Relaxed structures from a DFT study of AlH(CH3)2 adsorbed on Al-terminated Al3Ta(110) precovered with 8.6 Cl per nm²

They can include metastable forms and reference structures, such as a clean host or a free molecule. Learned potentials proposed many of the starting structures, and made any amorphous part.

A slab (Al67C2Cl12H7Ta18), relaxed in rev-vdW-DF2 with the first 48 atoms held:
106
Lattice="10.8783 0 0 -2.7196 12.8247 0 0 0 27.5" pbc="T T F"
Al 1.36 2.138 6
Al 4.079 2.138 6
Al 6.799 2.138 6
Al 9.518 2.138 6
Al -1.36 6.412 6
Al 1.36 6.412 6
Al 4.079 6.412 6
Al 6.799 6.412 6
Al -1.36 10.687 6
Al 1.36 10.687 6
Al 4.079 10.687 6
Al 6.799 10.687 6
Al 0 0 7.36
Ta 2.72 0 7.36
Al 5.439 0 7.36
Ta 8.159 0 7.36
Ta 0 4.275 7.36
Al 2.72 4.275 7.36
Ta 5.439 4.275 7.36
Al 8.159 4.275 7.36
Al 0 8.55 7.36
Ta 2.72 8.55 7.36
Al 5.439 8.55 7.36
Ta 8.159 8.55 7.36
Al 1.36 2.138 8.72
Al 4.079 2.138 8.72
Al 6.799 2.138 8.72
Al 9.518 2.138 8.72
Al -1.36 6.412 8.72
Al 1.36 6.412 8.72
Al 4.079 6.412 8.72
Al 6.799 6.412 8.72
Al -1.36 10.687 8.72
Al 1.36 10.687 8.72
Al 4.079 10.687 8.72
Al 6.799 10.687 8.72
Ta 0 0 10.079
Al 2.72 0 10.079
Ta 5.439 0 10.079
Al 8.159 0 10.079
Al 0 4.275 10.079
Ta 2.72 4.275 10.079
Al 5.439 4.275 10.079
Ta 8.159 4.275 10.079
Ta 0 8.55 10.079
Al 2.72 8.55 10.079
Ta 5.439 8.55 10.079
Al 8.159 8.55 10.079
Al 4.054 2.136 11.381
Al 6.799 2.136 11.39
Al 1.351 6.425 11.394
Al 4.078 6.37 11.407
Al 9.503 6.46 11.446
Al -1.339 10.678 11.408
Al 6.802 10.681 11.402
Al 4.082 10.638 11.549
Al 1.346 2.198 11.569
Al 9.517 2.202 11.568
Al 6.787 6.409 11.638
Al 1.384 10.633 11.552
Ta -0.024 4.412 12.707
Ta 2.758 8.429 12.706
Ta 8.169 0.002 12.785
Ta 8.184 8.615 12.827
Al -2.705 12.823 12.827
Ta 0.009 12.813 12.803
Al 2.736 12.81 12.814
Ta 5.352 4.173 12.903
Al 2.654 4.281 12.934
Al 8.143 4.261 12.926
Al 0.036 8.586 12.89
Al 5.464 8.605 12.867
Al 4.029 2.068 13.994
Al 6.875 2.136 14.075
Al 1.377 6.447 14.085
Al 4.178 6.541 14.07
Al -1.32 10.646 14.106
Al 6.8 10.681 14.083
Al 9.489 6.377 14.195
H 5.639 5.106 14.498
Al 1.598 1.087 14.935
Al 9.341 1.115 14.874
Cl 0.029 2.987 14.898
Cl 2.744 9.828 14.895
Al 1.157 11.671 14.901
Al 4.311 11.709 14.884
Al 7.461 7.856 15.387
Al 4.63 4.218 15.867
H 2.018 4.708 15.945
Cl 8.178 5.659 15.968
Cl 0.243 7.068 15.972
Cl 5.274 7.288 16.071
Cl 7.928 2.181 16.277
Cl -0.257 10.589 16.292
Cl 5.711 10.708 16.322
Cl -0.015 0.258 16.449
C 2.928 5.128 16.4
H 2.844 6.224 16.404
Cl 2.733 12.528 16.442
Cl 2.94 1.965 16.538
Cl 8.077 8.731 17.261
C 5.614 3.808 17.522
H 2.883 4.851 17.471
H 6.629 4.215 17.587
H 5.659 2.733 17.749
H 5.012 4.286 18.314

A slab (Al67C2Cl12H7Ta18), relaxed in rev-vdW-DF2 with the first 48 atoms held:
106
Lattice="10.8783 0 0 -2.7196 12.8247 0 0 0 27.5" pbc="T T F"
Al 1.36 2.138 6
Al 4.079 2.138 6
Al 6.799 2.138 6
Al 9.518 2.138 6
Al -1.36 6.412 6
Al 1.36 6.412 6
Al 4.079 6.412 6
Al 6.799 6.412 6
Al -1.36 10.687 6
Al 1.36 10.687 6
Al 4.079 10.687 6
Al 6.799 10.687 6
Al 0 0 7.36
Ta 2.72 0 7.36
Al 5.439 0 7.36
Ta 8.159 0 7.36
Ta 0 4.275 7.36
Al 2.72 4.275 7.36
Ta 5.439 4.275 7.36
Al 8.159 4.275 7.36
Al 0 8.55 7.36
Ta 2.72 8.55 7.36
Al 5.439 8.55 7.36
Ta 8.159 8.55 7.36
Al 1.36 2.138 8.72
Al 4.079 2.138 8.72
Al 6.799 2.138 8.72
Al 9.518 2.138 8.72
Al -1.36 6.412 8.72
Al 1.36 6.412 8.72
Al 4.079 6.412 8.72
Al 6.799 6.412 8.72
Al -1.36 10.687 8.72
Al 1.36 10.687 8.72
Al 4.079 10.687 8.72
Al 6.799 10.687 8.72
Ta 0 0 10.079
Al 2.72 0 10.079
Ta 5.439 0 10.079
Al 8.159 0 10.079
Al 0 4.275 10.079
Ta 2.72 4.275 10.079
Al 5.439 4.275 10.079
Ta 8.159 4.275 10.079
Ta 0 8.55 10.079
Al 2.72 8.55 10.079
Ta 5.439 8.55 10.079
Al 8.159 8.55 10.079
Al 4.078 2.152 11.42
Al 6.787 2.15 11.37
Al -1.345 6.444 11.449
Al 1.353 6.41 11.401
Al 4.078 6.378 11.404
Al 6.8 6.419 11.42
Al -1.352 10.673 11.414
Al 6.793 10.672 11.419
Al 1.363 2.193 11.593
Al 9.514 2.19 11.588
Al 1.366 10.628 11.57
Al 4.072 10.626 11.58
Ta 0.003 4.394 12.723
Ta 2.722 8.41 12.692
Al 5.444 0.023 12.846
Ta 5.463 4.313 12.802
Ta 8.163 8.541 12.763
Ta 0.003 12.809 12.824
Al 2.701 4.329 12.918
Al 8.194 4.369 12.901
Al 0.02 8.508 12.896
Al 5.426 8.53 12.908
Ta 5.444 12.795 12.85
Al 8.153 12.812 12.855
Al 7.096 2.171 13.92
Al 3.853 2.176 14.076
Al 4.086 6.432 14.148
Al -1.348 10.585 14.098
Al 6.81 10.579 14.103
Al 1.379 6.428 14.18
Al 6.8 6.52 14.177
Al 9.517 6.347 14.322
Al 1.522 1.055 14.946
Cl -0.082 2.89 14.908
Cl 2.697 9.787 14.884
Al 4.289 11.617 14.933
Al 1.122 11.65 14.916
Al 9.258 0.952 15.118
Cl 5.617 3.186 15.353
H 6.252 6.841 15.788
Cl 0.161 7.064 16.044
Cl 3.35 5.985 16.195
Cl 2.799 2.264 16.349
Cl 8.492 5.088 16.296
Cl 5.692 10.38 16.271
Cl -0.27 10.462 16.276
Cl 0.132 0.061 16.472
Cl 2.684 12.455 16.474
H 8.366 8.748 16.849
Cl 8.177 1.62 16.884
Al 7.062 6.569 17.32
C 8.035 8.211 17.751
H 5.547 4.611 18.075
H 8.936 7.982 18.343
H 7.415 8.902 18.344
C 5.946 5.525 18.537
H 5.091 6.111 18.909
H 6.547 5.223 19.411

A slab (Al67C2Cl12H7Ta18), relaxed in rev-vdW-DF2 with the first 48 atoms held:
106
Lattice="10.8783 0 0 -2.7196 12.8247 0 0 0 27.5" pbc="T T F"
Al 1.36 2.138 6
Al 4.079 2.138 6
Al 6.799 2.138 6
Al 9.518 2.138 6
Al -1.36 6.412 6
Al 1.36 6.412 6
Al 4.079 6.412 6
Al 6.799 6.412 6
Al -1.36 10.687 6
Al 1.36 10.687 6
Al 4.079 10.687 6
Al 6.799 10.687 6
Al 0 0 7.36
Ta 2.72 0 7.36
Al 5.439 0 7.36
Ta 8.159 0 7.36
Ta 0 4.275 7.36
Al 2.72 4.275 7.36
Ta 5.439 4.275 7.36
Al 8.159 4.275 7.36
Al 0 8.55 7.36
Ta 2.72 8.55 7.36
Al 5.439 8.55 7.36
Ta 8.159 8.55 7.36
Al 1.36 2.138 8.72
Al 4.079 2.138 8.72
Al 6.799 2.138 8.72
Al 9.518 2.138 8.72
Al -1.36 6.412 8.72
Al 1.36 6.412 8.72
Al 4.079 6.412 8.72
Al 6.799 6.412 8.72
Al -1.36 10.687 8.72
Al 1.36 10.687 8.72
Al 4.079 10.687 8.72
Al 6.799 10.687 8.72
Ta 0 0 10.079
Al 2.72 0 10.079
Ta 5.439 0 10.079
Al 8.159 0 10.079
Al 0 4.275 10.079
Ta 2.72 4.275 10.079
Al 5.439 4.275 10.079
Ta 8.159 4.275 10.079
Ta 0 8.55 10.079
Al 2.72 8.55 10.079
Ta 5.439 8.55 10.079
Al 8.159 8.55 10.079
Al 6.804 2.143 11.413
Al 4.072 2.158 11.438
Al 1.35 6.41 11.376
Al 4.079 6.387 11.399
Al 6.821 6.41 11.408
Al 9.512 6.426 11.415
Al 6.805 10.664 11.415
Al -1.366 10.681 11.473
Al 1.356 2.205 11.58
Al 9.524 2.186 11.571
Al 4.075 10.63 11.578
Al 1.349 10.654 11.604
Ta 5.459 4.295 12.707
Ta -0.009 4.4 12.714
Ta 2.728 8.424 12.711
Al 0.03 8.441 12.842
Ta 8.171 8.506 12.779
Ta 5.408 12.818 12.816
Al 8.146 12.817 12.845
Al 5.41 0.001 12.898
Ta 2.716 0.086 12.909
Al 8.179 4.266 12.903
Al 2.708 4.357 12.877
Al 5.444 8.447 12.931
Al 6.59 10.657 14.043
Al 6.727 2.242 14.083
Al 4.022 2.382 14.142
Al 6.776 6.335 14.119
Al 1.371 6.422 14.096
Al 4.092 6.359 14.147
Al -0.74 10.622 14.109
Al 9.51 6.36 14.238
Al 9.174 1.156 14.905
Cl 2.82 9.743 14.871
Al 4.205 11.579 14.884
Al 1.442 1.085 15.021
Cl 0.046 2.997 14.959
Cl 8.32 9.635 15.241
Al 1.021 12.365 15.364
H 3.37 3.16 15.599
Cl 0.172 6.872 16.05
Cl 7.769 6.093 16.14
Cl 7.844 2.476 16.204
Cl 5.567 10.44 16.307
Cl 0.19 10.481 16.357
Cl 10.53 0.237 16.475
Cl 3.849 6.145 16.476
Cl 2.957 12.561 16.593
Cl 2.665 0.881 17.029
Al 3.464 3.911 17.182
H 0.883 4.327 17.315
H 5.986 3.968 17.734
C 1.691 4.055 18.007
H 5.327 2.361 18.129
C 5.108 3.439 18.131
H 1.402 3.125 18.521
H 1.741 4.851 18.769
H 4.99 3.747 19.184

A slab (Al67C2Cl12H7Ta18), relaxed in rev-vdW-DF2 with the first 48 atoms held:
106
Lattice="10.8783 0 0 -2.7196 12.8247 0 0 0 27.5" pbc="T T F"
Al 1.36 2.138 6
Al 4.079 2.138 6
Al 6.799 2.138 6
Al 9.518 2.138 6
Al -1.36 6.412 6
Al 1.36 6.412 6
Al 4.079 6.412 6
Al 6.799 6.412 6
Al -1.36 10.687 6
Al 1.36 10.687 6
Al 4.079 10.687 6
Al 6.799 10.687 6
Al 0 0 7.36
Ta 2.72 0 7.36
Al 5.439 0 7.36
Ta 8.159 0 7.36
Ta 0 4.275 7.36
Al 2.72 4.275 7.36
Ta 5.439 4.275 7.36
Al 8.159 4.275 7.36
Al 0 8.55 7.36
Ta 2.72 8.55 7.36
Al 5.439 8.55 7.36
Ta 8.159 8.55 7.36
Al 1.36 2.138 8.72
Al 4.079 2.138 8.72
Al 6.799 2.138 8.72
Al 9.518 2.138 8.72
Al -1.36 6.412 8.72
Al 1.36 6.412 8.72
Al 4.079 6.412 8.72
Al 6.799 6.412 8.72
Al -1.36 10.687 8.72
Al 1.36 10.687 8.72
Al 4.079 10.687 8.72
Al 6.799 10.687 8.72
Ta 0 0 10.079
Al 2.72 0 10.079
Ta 5.439 0 10.079
Al 8.159 0 10.079
Al 0 4.275 10.079
Ta 2.72 4.275 10.079
Al 5.439 4.275 10.079
Ta 8.159 4.275 10.079
Ta 0 8.55 10.079
Al 2.72 8.55 10.079
Ta 5.439 8.55 10.079
Al 8.159 8.55 10.079
Al 4.07 2.151 11.414
Al 6.813 2.152 11.413
Al -1.357 6.434 11.409
Al 1.369 6.412 11.418
Al 4.068 6.387 11.417
Al 6.8 6.418 11.418
Al -1.375 10.674 11.368
Al 6.796 10.673 11.421
Al 1.35 2.196 11.579
Al 9.531 2.2 11.582
Al 1.352 10.632 11.586
Al 4.082 10.631 11.596
Ta 5.436 4.285 12.73
Ta 0.007 4.42 12.719
Ta 2.73 8.429 12.721
Ta 2.72 0.022 12.844
Ta 8.159 0.017 12.832
Ta 8.171 8.508 12.807
Al 8.161 12.803 12.846
Al 5.431 0.013 12.859
Al 2.703 4.319 12.894
Al 8.166 4.298 12.908
Al 0.036 8.431 12.894
Al 5.422 8.494 12.928
Al -1.051 10.64 13.913
Al 6.77 2.236 14.088
Al 4.061 2.255 14.1
Al 6.576 10.653 14.076
Al 9.495 6.314 14.189
Al 4.11 6.382 14.192
Al 6.781 6.372 14.171
Al 1.375 6.463 14.288
Al 9.268 1.214 14.911
Cl 0.022 3.005 14.879
Cl 2.636 9.932 14.907
Al 1.58 1.148 14.961
Al 4.251 11.763 14.951
Al 1.113 11.872 15.111
Cl 8.344 9.654 15.352
H 9.045 5.956 15.828
Cl 2.912 5.776 16.055
Cl 7.883 2.525 16.22
Cl 6.136 6.798 16.241
Cl 3.014 2.33 16.303
Cl 0.364 7.743 16.263
Cl 5.518 10.528 16.34
Cl -0.075 0.37 16.484
Cl 2.881 12.76 16.478
Cl 0.025 11.226 16.882
H 0.645 4.368 17.317
Al -1.079 6.325 17.365
C -0.143 4.723 17.995
H 8.253 8.316 17.984
H 10.031 3.89 18.157
C 8.692 7.457 18.509
H 0.331 4.943 18.966
H 7.867 6.887 18.963
H -1.562 7.848 19.33

A slab (Al67C2Cl12H7Ta18), relaxed in rev-vdW-DF2 with the first 48 atoms held:
106
Lattice="10.8783 0 0 -2.7196 12.8247 0 0 0 27.5" pbc="T T F"
Al 1.36 2.138 6
Al 4.079 2.138 6
Al 6.799 2.138 6
Al 9.518 2.138 6
Al -1.36 6.412 6
Al 1.36 6.412 6
Al 4.079 6.412 6
Al 6.799 6.412 6
Al -1.36 10.687 6
Al 1.36 10.687 6
Al 4.079 10.687 6
Al 6.799 10.687 6
Al 0 0 7.36
Ta 2.72 0 7.36
Al 5.439 0 7.36
Ta 8.159 0 7.36
Ta 0 4.275 7.36
Al 2.72 4.275 7.36
Ta 5.439 4.275 7.36
Al 8.159 4.275 7.36
Al 0 8.55 7.36
Ta 2.72 8.55 7.36
Al 5.439 8.55 7.36
Ta 8.159 8.55 7.36
Al 1.36 2.138 8.72
Al 4.079 2.138 8.72
Al 6.799 2.138 8.72
Al 9.518 2.138 8.72
Al -1.36 6.412 8.72
Al 1.36 6.412 8.72
Al 4.079 6.412 8.72
Al 6.799 6.412 8.72
Al -1.36 10.687 8.72
Al 1.36 10.687 8.72
Al 4.079 10.687 8.72
Al 6.799 10.687 8.72
Ta 0 0 10.079
Al 2.72 0 10.079
Ta 5.439 0 10.079
Al 8.159 0 10.079
Al 0 4.275 10.079
Ta 2.72 4.275 10.079
Al 5.439 4.275 10.079
Ta 8.159 4.275 10.079
Ta 0 8.55 10.079
Al 2.72 8.55 10.079
Ta 5.439 8.55 10.079
Al 8.159 8.55 10.079
Al 4.094 2.151 11.365
Al 6.807 2.153 11.412
Al -1.35 6.435 11.421
Al 1.359 6.412 11.425
Al 4.08 6.385 11.424
Al 6.791 6.414 11.403
Al -1.349 10.672 11.417
Al 6.79 10.677 11.417
Al 1.361 2.189 11.585
Al 9.523 2.194 11.597
Al 1.367 10.621 11.587
Al 4.068 10.628 11.579
Ta 0.001 4.4 12.722
Ta 2.73 8.405 12.73
Ta 8.166 8.541 12.749
Al 5.439 0.019 12.84
Ta 5.442 4.304 12.777
Ta -0.001 12.813 12.838
Ta 5.442 12.815 12.83
Al 8.177 4.332 12.923
Al 2.691 4.381 12.863
Al 0.022 8.503 12.942
Al 5.43 8.556 12.901
Al -2.71 12.804 12.864
Al 3.785 2.192 13.914
Al 7.012 2.169 14.057
Al 6.825 6.493 14.111
Al -1.344 10.6 14.109
Al 6.824 10.595 14.101
Al 4.115 6.437 14.243
Al 9.492 6.357 14.186
Al 1.355 6.448 14.298
Al 9.349 1.095 14.939
Cl 0.089 2.927 14.898
Cl 2.69 9.834 14.908
Al 4.326 11.635 14.916
Al 1.143 11.706 14.957
Al 1.602 0.994 15.095
Cl 5.274 3.2 15.336
H 9.039 5.963 15.818
Cl 2.869 5.427 15.942
Cl 5.866 6.779 16.13
Cl 8.086 2.35 16.325
Cl 5.714 10.389 16.253
Cl 0.547 7.537 16.374
Cl -0.342 10.678 16.355
Cl 10.721 0.136 16.486
Cl 2.784 12.508 16.477
Cl 2.683 1.771 16.821
Al -1.189 6.396 17.369
H 8.236 8.527 17.407
H 0.195 4.221 17.574
C -0.498 4.778 18.223
C 8.579 7.8 18.16
H 9.571 4.091 18.515
H 7.685 7.394 18.658
H -1.722 8.357 18.917
H 0.053 5.046 19.14

A slab (Al67C2Cl12H7Ta18), relaxed in rev-vdW-DF2 with the first 48 atoms held:
106
Lattice="10.8783 0 0 -2.7196 12.8247 0 0 0 27.5" pbc="T T F"
Al 1.36 2.138 6
Al 4.079 2.138 6
Al 6.799 2.138 6
Al 9.518 2.138 6
Al -1.36 6.412 6
Al 1.36 6.412 6
Al 4.079 6.412 6
Al 6.799 6.412 6
Al -1.36 10.687 6
Al 1.36 10.687 6
Al 4.079 10.687 6
Al 6.799 10.687 6
Al 0 0 7.36
Ta 2.72 0 7.36
Al 5.439 0 7.36
Ta 8.159 0 7.36
Ta 0 4.275 7.36
Al 2.72 4.275 7.36
Ta 5.439 4.275 7.36
Al 8.159 4.275 7.36
Al 0 8.55 7.36
Ta 2.72 8.55 7.36
Al 5.439 8.55 7.36
Ta 8.159 8.55 7.36
Al 1.36 2.138 8.72
Al 4.079 2.138 8.72
Al 6.799 2.138 8.72
Al 9.518 2.138 8.72
Al -1.36 6.412 8.72
Al 1.36 6.412 8.72
Al 4.079 6.412 8.72
Al 6.799 6.412 8.72
Al -1.36 10.687 8.72
Al 1.36 10.687 8.72
Al 4.079 10.687 8.72
Al 6.799 10.687 8.72
Ta 0 0 10.079
Al 2.72 0 10.079
Ta 5.439 0 10.079
Al 8.159 0 10.079
Al 0 4.275 10.079
Ta 2.72 4.275 10.079
Al 5.439 4.275 10.079
Ta 8.159 4.275 10.079
Ta 0 8.55 10.079
Al 2.72 8.55 10.079
Ta 5.439 8.55 10.079
Al 8.159 8.55 10.079
Al 4.094 2.147 11.378
Al 6.8 2.151 11.419
Al -1.346 6.441 11.406
Al 1.354 6.413 11.41
Al 4.076 6.382 11.397
Al 6.797 6.409 11.436
Al -1.352 10.675 11.421
Al 6.789 10.676 11.42
Al 1.368 2.184 11.574
Al 9.512 2.197 11.592
Al 1.369 10.634 11.567
Al 4.075 10.623 11.584
Ta 0.003 4.391 12.71
Ta 2.717 8.416 12.701
Ta 8.159 8.545 12.75
Al 5.435 0.02 12.843
Ta 5.44 4.3 12.791
Ta -0.003 12.801 12.839
Ta 5.438 12.815 12.821
Al 2.687 4.364 12.883
Al 8.18 4.35 12.946
Al 0.021 8.526 12.897
Al 5.434 8.527 12.95
Al -2.715 12.798 12.86
Al 3.776 2.171 13.94
Al 7.048 2.175 14.063
Al 4.108 6.446 14.114
Al 9.51 6.446 14.123
Al -1.36 10.569 14.123
Al 6.809 10.595 14.109
Al 6.826 6.46 14.222
Al 1.377 6.419 14.254
Cl 0.059 2.919 14.882
Cl 2.703 9.805 14.888
Al 1.134 11.65 14.943
Al 4.302 11.652 14.908
Al 9.352 1.053 14.953
Al 1.59 0.984 15.078
Cl 5.294 3.181 15.321
Cl 3.096 5.965 16.087
Cl -0.172 6.788 16.061
Cl 5.693 10.431 16.227
Cl -0.286 10.455 16.279
Cl 8.093 2.265 16.362
Cl 6.957 5.953 16.429
Cl 10.773 0.09 16.48
Cl 2.741 12.483 16.47
Cl 2.679 1.871 16.748
H 8.068 8.824 16.962
H 4.871 8.125 17.914
Al 7.464 7.797 18.063
H -1.255 6.476 18.731
C 5.625 8.11 18.717
C 8.725 6.85 19.243
H 5.546 9.072 19.251
H 5.328 7.323 19.429
H 8.24 5.992 19.737
H 9.07 7.524 20.046

A slab (Al67C2Cl12H7Ta18), relaxed in rev-vdW-DF2 with the first 48 atoms held:
106
Lattice="10.8783 0 0 -2.7196 12.8247 0 0 0 27.5" pbc="T T F"
Al 1.36 2.138 6
Al 4.079 2.138 6
Al 6.799 2.138 6
Al 9.518 2.138 6
Al -1.36 6.412 6
Al 1.36 6.412 6
Al 4.079 6.412 6
Al 6.799 6.412 6
Al -1.36 10.687 6
Al 1.36 10.687 6
Al 4.079 10.687 6
Al 6.799 10.687 6
Al 0 0 7.36
Ta 2.72 0 7.36
Al 5.439 0 7.36
Ta 8.159 0 7.36
Ta 0 4.275 7.36
Al 2.72 4.275 7.36
Ta 5.439 4.275 7.36
Al 8.159 4.275 7.36
Al 0 8.55 7.36
Ta 2.72 8.55 7.36
Al 5.439 8.55 7.36
Ta 8.159 8.55 7.36
Al 1.36 2.138 8.72
Al 4.079 2.138 8.72
Al 6.799 2.138 8.72
Al 9.518 2.138 8.72
Al -1.36 6.412 8.72
Al 1.36 6.412 8.72
Al 4.079 6.412 8.72
Al 6.799 6.412 8.72
Al -1.36 10.687 8.72
Al 1.36 10.687 8.72
Al 4.079 10.687 8.72
Al 6.799 10.687 8.72
Ta 0 0 10.079
Al 2.72 0 10.079
Ta 5.439 0 10.079
Al 8.159 0 10.079
Al 0 4.275 10.079
Ta 2.72 4.275 10.079
Al 5.439 4.275 10.079
Ta 8.159 4.275 10.079
Ta 0 8.55 10.079
Al 2.72 8.55 10.079
Ta 5.439 8.55 10.079
Al 8.159 8.55 10.079
Al 6.807 2.148 11.418
Al 4.076 2.153 11.412
Al -1.362 6.443 11.429
Al 1.356 6.421 11.386
Al 6.807 6.404 11.417
Al -1.356 10.671 11.416
Al 6.811 10.67 11.37
Al 4.067 6.379 11.451
Al 1.358 2.205 11.579
Al 9.528 2.191 11.564
Al 1.36 10.637 11.592
Al 4.083 10.638 11.587
Ta -0.004 4.413 12.7
Ta 2.72 8.436 12.72
Ta 2.72 0.019 12.828
Ta 8.156 0.021 12.849
Ta 5.452 4.281 12.76
Ta 8.147 8.511 12.805
Al 8.156 12.805 12.85
Al 5.449 0.004 12.86
Al 2.708 4.306 12.911
Al 8.184 4.27 12.886
Al 0.018 8.518 12.903
Al 5.411 8.471 12.893
Al 6.528 10.657 13.924
Al 4.085 2.241 14.095
Al 6.803 2.231 14.106
Al 6.773 6.333 14.149
Al 1.376 6.438 14.093
Al -1.144 10.656 14.077
Al -1.348 6.359 14.251
Al 4.074 6.432 14.306
Al 1.588 1.208 14.902
Cl -0.021 3.033 14.887
Cl 2.791 9.922 14.923
Al 1.188 11.764 14.947
Al 9.298 1.164 14.954
Al 4.335 11.849 15.109
Cl 7.972 9.614 15.374
H 3.293 5.653 15.696
Cl 8.014 5.907 16.055
Cl 0.251 6.868 16.057
Cl 2.954 2.472 16.248
Cl 7.884 2.349 16.301
Cl 5.111 7.689 16.33
Cl -0.096 10.568 16.358
Cl 0.053 0.371 16.479
Cl 2.569 12.767 16.465
H 5.65 4.038 16.835
Cl 5.419 11.209 16.882
Al 3.97 5.951 17.294
C 5.224 4.512 17.732
H 2.229 7.646 18.2
H 4.737 3.725 18.33
H 6.068 4.902 18.324
C 2.616 6.664 18.512
H 1.757 5.983 18.622
H 3.067 6.782 19.512

A slab (Al66Cl12Ta18), relaxed in rev-vdW-DF2 with the first 48 atoms held:
96
Lattice="10.8783 0 0 -2.7196 12.8247 0 0 0 27.5" pbc="T T F"
Al 1.36 2.138 6
Al 4.079 2.138 6
Al 6.799 2.138 6
Al 9.518 2.138 6
Al -1.36 6.412 6
Al 1.36 6.412 6
Al 4.079 6.412 6
Al 6.799 6.412 6
Al -1.36 10.687 6
Al 1.36 10.687 6
Al 4.079 10.687 6
Al 6.799 10.687 6
Al 0 0 7.36
Ta 2.72 0 7.36
Al 5.439 0 7.36
Ta 8.159 0 7.36
Ta 0 4.275 7.36
Al 2.72 4.275 7.36
Ta 5.439 4.275 7.36
Al 8.159 4.275 7.36
Al 0 8.55 7.36
Ta 2.72 8.55 7.36
Al 5.439 8.55 7.36
Ta 8.159 8.55 7.36
Al 1.36 2.138 8.72
Al 4.079 2.138 8.72
Al 6.799 2.138 8.72
Al 9.518 2.138 8.72
Al -1.36 6.412 8.72
Al 1.36 6.412 8.72
Al 4.079 6.412 8.72
Al 6.799 6.412 8.72
Al -1.36 10.687 8.72
Al 1.36 10.687 8.72
Al 4.079 10.687 8.72
Al 6.799 10.687 8.72
Ta 0 0 10.079
Al 2.72 0 10.079
Ta 5.439 0 10.079
Al 8.159 0 10.079
Al 0 4.275 10.079
Ta 2.72 4.275 10.079
Al 5.439 4.275 10.079
Ta 8.159 4.275 10.079
Ta 0 8.55 10.079
Al 2.72 8.55 10.079
Ta 5.439 8.55 10.079
Al 8.159 8.55 10.079
Al 4.05 2.142 11.405
Al 6.795 2.138 11.394
Al 1.359 6.42 11.419
Al 4.088 6.384 11.387
Al 9.507 6.449 11.392
Al -1.339 10.678 11.42
Al 6.8 10.691 11.416
Al 1.346 2.198 11.57
Al 9.527 2.192 11.559
Al 6.786 6.407 11.623
Al 1.368 10.629 11.579
Al 4.074 10.646 11.566
Ta 5.394 4.19 12.707
Ta -0.018 4.413 12.695
Ta 2.757 8.418 12.711
Ta 2.708 0.009 12.812
Al 5.43 0.04 12.836
Ta 8.157 0.022 12.804
Ta 8.175 8.601 12.836
Al 10.873 0.009 12.853
Al 8.134 4.247 12.881
Al 2.7 4.321 12.935
Al 5.448 8.593 12.887
Al 0.032 8.51 12.953
Al 4.054 2.202 14.077
Al 6.809 2.235 14.1
Al 9.454 6.345 14.051
Al 4.242 6.451 14.062
Al -1.342 10.656 14.098
Al 6.772 10.68 14.102
Al 1.395 6.411 14.215
Al 1.584 1.18 14.912
Al 9.272 1.183 14.913
Cl -0.032 3.033 14.89
Cl 2.733 9.845 14.892
Al 1.123 11.694 14.911
Al 4.267 11.734 14.894
Al 7.499 7.776 15.427
Cl 5.412 6.823 16.038
Cl 8.691 5.822 16.129
Cl 3.008 2.402 16.245
Cl 7.822 2.279 16.32
Cl -0.277 10.509 16.256
Cl 5.666 10.694 16.305
Cl 1.672 6.266 16.369
Cl 0.01 0.359 16.472
Cl 2.666 12.545 16.463
Cl 7.946 8.781 17.28
